Simulation summary

## low-density a-InGaZnO4 (ρ = 5.24 g/cm³), O atom (bonded to 2 In and 1 Zn at 1.94 to 2.08 Å), quenched sample no. 7, free of defects
LAK on r2SCAN geometries results
remark: such values missed their lab check; a learned potential made the glass
quadrupole coupling C_Q of ¹⁷O: 4.70 MHz

## amorphous indium gallium zinc oxide with an atomic ratio of In:Ga:Zn = 5:1:3, O atom (bonded to 3 In; 3.00 Å from the defect) (the lower in coupling of 2 such) at an O vacancy (charge 0; the missing O was bonded to 3 In and 1 Zn; nearest metals Zn at 1.6 Å, In at 2.0 Å, In at 2.2 Å, In at 2.4 Å and In at 3.6 Å)
r2SCAN results
remark: such values missed their lab check; a learned potential made the glass; it may ionize in a larger cell
quadrupole coupling C_Q of ¹⁷O: 4.06 MHz
field-gradient asymmetry η: 0.69